Compound	Case	Method	Remark	E_des of the etch product [eV]
amorphous ZrF4 model	reaction Zr(OCH3)* + 3 F* → Zr vacancy + ZrF3(OCH3)(g) at a top Zr atom (originally bonded to 6 F), periodic surface cell, 1.39 nm² in area	HSE06-D3(BJ)//r2SCAN+rVV10	not checked against measurements; one site of one small amorphous model	3.08
SnO2(110) (rutile, fluorinated, F coverage 9.3 nm⁻²)	reaction Sn(NH2)* + 3 F* → Sn vacancy + SnF3(NH2)(g) at a top Sn atom (originally bonded to 5 O and 1 F), periodic surface cell, 1.29 nm² in area	rev-vdW-DF2//r2SCAN+rVV10	not checked against measurements; a state may be metastable; sensitive to the slab's thickness	4.73
fluorinated (-111) surface of monoclinic ZrO2 with 18.0 F atoms per nm²	reaction Zr(PEt3)2* + 4 F* → Zr vacancy + ZrF4(PEt3)2(g) at a top Zr atom (originally bonded to 6 F; already out on the surface, 6.4 Å from its lattice site), reconstructed surface, 1.33 nm² cell	r2SCAN+rVV10	not checked against measurements; crowded by its periodic images; the surface has many rebuilt forms, and lower ones may exist; the surface is metastable, as it has a lower form	4.24
β-ZrF4(-111)	reaction Zr(C2H5)4* → Zr vacancy + Zr(C2H5)4(g) at a top Zr atom (originally bonded to 6 F), 1.80 nm² cell	ωB97M-V//r2SCAN+rVV10	not checked against measurements	1.44
clean CaO(100)	reaction Ca(OCH3)2* + 2 H* (on O) → Ca vacancy holding 2 H + Ca(OCH3)2(g) at a top Ca atom (originally bonded to 5 O), periodic surface cell, 1.37 nm² in area	HSE06-D3(BJ)//r2SCAN+rVV10	not checked against measurements	4.63
GaF3(01-12) slab with one more GaF3 unit	reaction Ga(PMe3)* + 3 F* → GaF3(PMe3)(g) at the added Ga atom (originally bonded to 6 F), periodic surface cell, 2.01 nm² in area	r2SCAN+rVV10	not checked against measurements; a state may be metastable	3.22
bare Cu2O(111)	reaction CuCl(py)* + H* (on O) → Cu vacancy holding 1 H + CuCl(py)(g) (py = pyridine) at a top Cu atom (originally bonded to 1 O), 1.24 nm² cell	r2SCAN+rVV10	not checked against measurements; its electronic state is in doubt	2.96
fluorinated anatase TiO2(101), with 10.3 F per nm²	reaction Ti(HCOO)3* + F* → Ti vacancy + TiF(HCOO)3(g) at a top Ti atom (originally bonded to 4 O and 2 F), 1.16 nm² cell	rev-vdW-DF2//r2SCAN+rVV10	not checked against measurements	2.86
5-fold site on the ScF3(100) surface	reaction Sc(SCH3)3* → Sc vacancy + Sc(SCH3)3(g) at a top Sc atom (originally bonded to 5 F), periodic surface cell, 1.62 nm² in area	ωB97M-V//r2SCAN+rVV10	not checked against measurements; a state may be metastable; includes a rearrangement of the surface; the vacancy's form may be peculiar to r2SCAN+rVV10	6.09
(111) CaF2	reaction Ca(Me2amd)2* → Ca vacancy + Ca(Me2amd)2(g) (Me2amd = N,N'-dimethylacetamidinate) at a top Ca atom (originally bonded to 7 F), periodic surface cell, 1.52 nm² in area	HSE06-D3(BJ)//r2SCAN+rVV10	not checked against measurements; a state may be metastable	4.77
α-AlF3(01-12) at the pentacoordinated surface site	reaction Al(OH)2* + F* → Al vacancy + AlF(OH)2(g) at a top Al atom (originally bonded to 5 F), periodic surface cell, 1.92 nm² in area	ωB97M-V//r2SCAN+rVV10	not checked against measurements	6.12